Calculated properties

Crystal	Symmetry	System	Method	Remark	Result
alpha-gallium mononitride	-	pair made of a substitutional As impurity at the N site and a substitutional As impurity at the N site, charge +1, spin 1/2, about Cs symmetry, nucleus: Ga with 4 N at 1.95 to 1.96 Å, 3.31 Å from the atom with the most spin, mean of 2 alike	HSE06 hybrid DFT	-	C<sub>Q</sub>(⁶⁹Ga) 5.27 MHz; asymmetry of the EFG tensor 0.30; spin-up minus spin-down electron count in the atom's Voronoi cell 0.001 electrons; p-orbital spin population in the atom's PAW sphere 0.001 electrons; d contribution to the site's PAW-sphere spin magnetisation 0.001 electrons
beta-gallium sesquioxide	C2/m, no. 12	pair made of a substitutional Li impurity at the Ga site and an interstitial H atom, charge 0, spin 1/2, on the Ga site with 4 O at a mean 1.84 Å, about C1 symmetry, nucleus: Ga with 6 O at 1.92 to 2.08 Å, 2.0 Å from the atom with the most spin	PBEsol on HSE06 geometries	the sign means little, as η is near 1	C<sub>Q</sub>(⁶⁹Ga) 9.83 MHz